DFT results

Task: estimate the r2SCAN+rVV10 result for SrO(100)/Y2Ti2O7(100).
Answer: ideal work of separation 0.715 J/m^2, shortest nearest-neighbour distance across the interface 2.20 Å and interface dipole Δ -1.51 eV

Q: What does r2SCAN+rVV10 give for NaCl(100)/AlSb(100)?
A: The ideal work of separation is 0.244 J/m^2, the shortest nearest-neighbour distance across the interface is 2.46 Å and the interface dipole Δ is -2.11 eV.

Task: estimate the r2SCAN+rVV10 result for Zn2SnO4(010) [spinel (110)]/ZnGa2O4(110).
Answer: ideal work of separation 1.90 J/m^2, shortest nearest-neighbour distance across the interface 1.91 Å and interface dipole Δ 0.184 eV

Task: estimate the r2SCAN+rVV10 result for Ti(0001)/Si(111) (remark: this method failed a lab check: work of separation).
Answer: ideal work of separation 3.87 J/m^2

Q: What does r2SCAN+rVV10 give for Mg(10-10)/hexagonal GaN(10-10) (remark: this method failed a lab check: work of separation)?
A: The ideal work of separation is 2.20 J/m^2.

Q: What does r2SCAN+rVV10 give for ZrGeO4(001)/GeAsSe(001)?
A: The ideal work of separation is 0.492 J/m^2, the shortest nearest-neighbour distance across the interface is 2.99 Å and the interface dipole Δ is 0.735 eV.

Q: What does r2SCAN+rVV10 give for KMgF3(100)/SnF3(100)?
A: The ideal work of separation is 0.449 J/m^2, the shortest nearest-neighbour distance across the interface is 2.01 Å and the interface dipole Δ is -0.0847 eV.

Q: What does r2SCAN+rVV10 give for P63mc ZnO(10-10) on P63mc BeO(0001)A?
A: The ideal work of separation is 1.52 J/m^2, the shortest nearest-neighbour distance across the interface is 1.63 Å and the interface dipole Δ is 0.739 eV.